Calculated properties

RPBE on r2SCAN geometries run on MoSi2 (I4/mmm), In substitutional on Mo (In_Mo), Δμi ≤ 0 and vacancy E_f ≥ 0 as the only bounds on the rich limits, no limits from other compounds (remark: not checked against measurements; may not be converged with the cell's size) finished: solution energy (Mo-rich, In from bulk In) = 5.32 eV, solution energy (Si-rich, In from bulk In) = 3.94 eV
r2SCAN on r2SCAN+rVV10 geometries run on ZrSiO4 in non-crystalline form, one triplet O2 molecule, energetically preferred site in one glass model, centered 2.42 Å from the nearest atom of the unperturbed network, closest approach O–O at 2.60 Å (remark: not checked against measurements; a learned potential made the glass; the search can miss sites where the gas takes an electron or reacts) finished: solution energy (from the free gas, negative if bound) = 0.32 eV
DFT (r2SCAN) run on an extra Ir atom in amorphous La2Hf2O7, charge 0, mean over cells' lowest sites (remark: not checked against measurements; a learned potential made the glass) finished: solution energy (against bulk Ir) = 3.11 eV, solution energy (against a free Ir atom) = -3.99 eV
PBEsol on rescaled r2SCAN geometries run on TiAlN2 (I41/amd), B trapped at a vacancy of Ti, B next to 3 N, one Al atom moved from its own site to a site of Ti, including the vacancy's formation, B taken from α-rhombohedral B, removed Ti referred to the pure element (remark: not checked against measurements) finished: solution energy (without zero-point energy) = 4.02 eV